Compound, Space group, Method, Mean atomic volume [Å3/atom]
CSe2, Pnma, rVV10, 28.1